Computed values

| Compound | System | Method | Remark | Indium-115 quadrupolar coupling C_Q [MHz] | Electric-field-gradient (EFG) asymmetry η |
|---|---|---|---|---|---|
| amorphous In-Ga oxide (In:Ga = 2:1) | In atom (neighbours O at 2.09, 2.09, 2.28, 2.31 and 2.40 Å; H at 1.89 Å; nearest metal Ga at 2.99 Å; 1.89 Å from the defect) at interstitial H (charge -1; as H on metal; nearest metals In at 1.9 Å, In at 2.0 Å, In at 2.3 Å, Ga at 3.2 Å and In at 3.3 Å) | LAK on r²SCAN geometries | such values missed their lab check, which had only other elements; a learned potential made the glass; usually not the lowest form at this charge | 192 | 0.12 |